Simulation summary

Task: estimate the DFT-HSE06 result for Ga1 Mg1 S4 Tl1 (I-4).
Answer: theoretical least direct gap 2.64 eV

Q: What does DFT-HSE06 give for Al1 O2 Tl1 (R32)?
A: The theoretical least direct gap is 3.77 eV.

Task: estimate the DFT-r2SCAN result for GdBi2AuO6 (P2/m).
Answer: theoretical least direct gap 1.59 eV

Task: estimate the DFT-HSE06 result for chalcopyrite copper aluminum diselenide.
Answer: theoretical least direct gap 2.33 eV
Experimentally, it has a band gap of 2.71 eV (chalcopyrite).

Q: What does DFT-r2SCAN give for LiAlTiO4 (Imma)?
A: The theoretical least direct gap is 3.10 eV.

Task: estimate the DFT-HSE06 result for MgMo2S7 (P-421m).
Answer: theoretical least direct gap 2.16 eV

Task: estimate the DFT-HSE06 result for Au2 O6 Pd1 Ti1 (P-1).
Answer: theoretical least direct gap 1.58 eV

Q: What does DFT-HSE06 give for perovskite lanthanum indate?
A: The theoretical least direct gap is 4.31 eV.

Task: estimate the DFT-HSE06 result for smithsonite (zinc carbonate).
Answer: theoretical least direct gap 6.82 eV

Q: What does DFT-HSE06 give for ordered AlAs$_{0.75}$P$_{0.25}$ (P3m1)?
A: The theoretical least direct gap is 2.57 eV.

Task: estimate the DFT-HSE06 result for Ba2Ca(O2)3 (C2/m).
Answer: theoretical least direct gap 3.98 eV

Q: What does DFT-HSE06 give for Br1 Cu1 Se2 (P2$_1$/c)?
A: The theoretical least direct gap is 1.68 eV.